1. gallium phosphide GaP, sulfur–sulfur complex (S_P–S_P), charge +1, spin 1/2, about C2v symmetry: r²SCAN on HSE06 geometries (remark: this charge is never the stable one) net spin on all the Ga atoms 0.52 electrons, net spin on all the P atoms 0.28 electrons, net spin on all the S atoms 0.21 electrons
2. 4H-SiC, beryllium–scandium complex (Be_Si–Sc_Si), 4H polytype, charge 0, spin 1/2, on the quasi-cubic site of Si and the quasi-cubic site of Si, about C1 symmetry, nucleus: Sc with 5 C at 2.12 to 2.91 Å, part of the defect, 3.79 Å from the atom with the most spin: PBEsol on HSE06 geometries net spin on the atom (in its Voronoi cell) 0.030 electrons
3. OH-terminated α-cristobalite SiO₂(101) with 4.9 single Si-OH groups per nm², band of the bend of OH bonded to Si (the highest in wavenumber of 3 such; one mode per cell) at the reacting site after the step Si-O-H* + HfCl4 → Si-O-HfCl3* + HCl (earlier: SiCl4 binds at O-H and loses Cl as HCl, then H2O replaces the grafted group's Cl with OH, releasing HCl (three times)), 1.6 nm² cell: r²SCAN+rVV10 (remark: such values missed their lab check in r2SCAN+rVV10; the product may have lower forms) harmonic wavenumber 1185 cm-1
4. rutile TiO2 with 4 Sb for Ti and 1 Ti vacancy in 16 formula units, lowest arrangement found, stress-free, space group C2/m: r²SCAN+rVV10 (remark: not checked against measurements; the rutile cell can't hold a distortion that may lower it) share of O in the valence band edge 0.99, share of Ti in the conduction band edge 0.89, share of O in the conduction band edge 0.08
5. amorphous In-Zn oxide (In:Zn = 1:3), O atom (neighbours Zn at 1.90 Å (which has 4 O), Zn at 2.02 Å (4 O), Zn at 2.04 Å (4 O), In at 2.07 Å (5 O); 2.38 Å from the defect) at an O vacancy (charge +2; the missing O was bonded to 2 In and 2 Zn; nearest metals Zn at 2.3 Å, Zn at 2.4 Å, In at 2.5 Å, In at 2.6 Å and Zn at 2.9 Å): LAK ΔSCF on r²SCAN geometries (remark: not checked against measurements; a learned potential made the glass; without the cell's charged background, about 0.2 eV higher per unit of positive charge) core-level O 1s binding-energy shift (relative to its element's mean in the defect-free film) 0.58 eV
6. ScPtGa intermetallic (Pnma, orthorhombic), (001) top surface, current in that plane and perpendicular to [010], single crystal with fully diffuse surfaces: r²SCAN + a Boltzmann size-effect model (remark: not checked against measurements; its bulk resistivity comes from a calculation that missed its lab check) square-wire resistivity at 295 K (5 nm wide) 34.2 μΩ cm, square-wire resistivity at 295 K (10 nm wide) 28.0 μΩ cm, square-wire resistivity at 295 K (20 nm wide) 24.9 μΩ cm
7. a-InGaZnO (In:Ga:Zn = 1:3:6), Zn atom (neighbours O at 1.85, 1.93, 1.95 and 2.00 Å; nearest metal Zn at 2.82 Å; 5.89 Å from the defect) at an O vacancy holding one H (charge 0; as H on metal; the missing O was bonded to 1 Ga and 3 Zn; nearest metals Zn at 1.5 Å, Ga at 2.0 Å, Zn at 2.5 Å, Ga at 3.1 Å and Zn at 3.1 Å): LAK on r²SCAN geometries (remark: a learned potential made the glass; this form is never the stable one in HSE06) net s spin on the atom (in its PAW sphere) 0.002 electrons, net p spin on the atom (in its PAW sphere) 0.003 electrons, net d spin on the atom (in its PAW sphere) 0.002 electrons
8. 2H-WS₂ (P6₃/mmc, hexagonal), titanium at the tungsten position (Ti_W), net spin 0 μB at charge 0 and 1 μB at charge -1: DFT-r2SCAN (remark: such values missed their lab check) emission width at 0 K (electron capture at charge 0) 0.03 eV, emission width at 0 K (hole capture at charge -1) 0.03 eV
9. gaseous SnF(NH2), name: amidofluorotin: binary-encounter-Bethe (BEB) theory on Hartree-Fock orbitals with an ωB97M-V threshold (remark: this method missed its lab check) peak total electron-impact ionization cross section 7.29 Å²
10. rutile TiO₂ (P4₂/mnm, tetragonal), fluorine–fluorine complex (F_O–F_O), charge 0, spin 1, about C2 symmetry, nucleus: O with 3 Ti at 1.89 to 2.03 Å, 2.03 Å from the atom with the most spin, mean of 2 alike: r²SCAN on HSE06 geometries (remark: in a test radical the isotropic part was over 25% off the all-electron value) isotropic ¹⁷O hyperfine coupling a 1.83 MHz, axial ¹⁷O hyperfine coupling b (A∥ = a + 2b) -0.78 MHz
11. amorphous Si₄₀O₄₀N₁₈C₁₀H₁₄ cell representing SiOCN with 11 at.% H, reaction Si-O + CH3OH → Si-OCH3 + H-O of one molecule with one Si-O bond, at one 1.63 Å bond picked for a low transition state, with the attacked Si bonded to 4 O, and the leaving O to 2 Si at an angle of 156° to the bond: r²SCAN+rVV10 (remark: barely checked against measurements; the glass is a bond-switching model; probably about 0.2 eV too low, to judge by coupled cluster on molecules) transition-state energy (relative to the free gas and the empty glass) 0.14 eV, activation barrier (from the molecule's lowest state beside the bond) 0.95 eV
12. the reaction Ir(acac)3* → Ir(acac)2* + acac* on Ir(111) precovered with 11.2 Al per nm², 1.61 nm² cell, acac: acetylacetonate: RPBE//rev-vdW-DF2 (remark: the surface itself rearranges; the layer rearranges into a higher form than its reference, and a lower one may exist; the search may have missed a lower arrangement of the layer; DFT didn't follow the whole path) energy of the transition state relative to the gas-phase reactant 0.80 eV
13. Al2SiO5 on GaN(0001), N atom (bonded to 1 Ge at 1.90 Å and 3 Ga at 1.98 to 2.00 Å; bonded to the added Ge; 1.5 Å into the GaN from the interface at the Ga face (0001) of GaN) at a Ga dangling bond (backed by three N) with Ge in place of the Ga (charge +1; spin moment 1 μB; 0.9 Å into the GaN from the interface at the Ga face (0001) of GaN) in a stack: r²SCAN ΔSCF on HSE06 geometries (remark: atoms' shifts narrowly missed their lab check; one small model of the interface; the mean of any spin-split line) core-level N 1s binding-energy shift (relative to the mean line inside the GaN without the defect) 0.87 eV
14. 4H-SiC slab with SiO₂-covered polar surfaces, Si on C's site (charge +1; spin moment 1 μB; 0.4 Å into the 4H-SiC from the interface at the C face (000-1) of 4H-SiC; nearest its centre are Si at 0.0 Å, Si at 2.2 Å and Si at 2.2 Å) in a stack: PBEsol on HSE06 geometries (remark: atoms' shifts narrowly missed their lab check; one small model of the interface) initial-state C 1s binding-energy shift caused by the defect (one atom 3.1 Å from the defect's centre, the lower in value of 2 sorts there) 0.81 eV, initial-state C 1s binding-energy shift caused by the defect (one atom 3.1 Å from the defect's centre, the higher in value of 2 sorts there) 0.87 eV, initial-state O 1s binding-energy shift caused by the defect (one atom 3.1 Å from the defect's centre) 0.70 eV, initial-state C 1s binding-energy shift caused by the defect (mean over 2 atoms 3.2 Å from the defect's centre, the 3rd highest in value of 3 sorts there) 0.42 eV, initial-state C 1s binding-energy shift caused by the defect (one atom 3.2 Å from the defect's centre, the 2nd highest in value of 3 sorts there) 0.47 eV, initial-state C 1s binding-energy shift caused by the defect (one atom 3.2 Å from the defect's centre, the highest in value of 3 sorts there) 0.69 eV
15. a-InGaZnO (In:Ga:Zn = 3:2:1), O atom (bonded to 3 In and 1 Ga; 3.40 Å from the defect) at interstitial H (charge +1; as a hydroxyl; nearest metals Ga at 2.4 Å, Ga at 2.6 Å, Ga at 2.6 Å, In at 2.6 Å and In at 2.9 Å): HSE06 on r²SCAN geometries (remark: such values missed their lab check; a learned potential made the glass) quadrupole coupling C_Q of ¹⁷O 2.50 MHz
16. gas-phase dissociation Ru(vtms)(CO)3⁺ → Ru(vtms)(CO)2⁺ + CO, vtms: vinyltrimethylsilane: ωB97M-V//ωB97X-D3(BJ) (remark: not checked against measurements; far from the other functionals) dissociation energy at 0 K 1.04 eV